DFT results

We ran r2SCAN+rVV10 on a 6-layer stack of BN in Ab Bc Ab Ca Ab Bc stacking (sites lettered from the bottom, anions in capitals) (remark: not checked against measurements) and found that its VBM relative to the vacuum level above (at 0.98 of the way from Γ to K) is -5.900 eV, its fraction of the VBM probability density in layer 1 from the bottom is 0.00 %, its fraction of the VBM probability density in layer 2 from the bottom is 0.00 %, its fraction of the VBM probability density in layer 3 from the bottom is 3 %, its fraction of the VBM probability density in layer 4 from the bottom is 94 % and its fraction of the VBM probability density in layer 5 from the bottom is 3 %.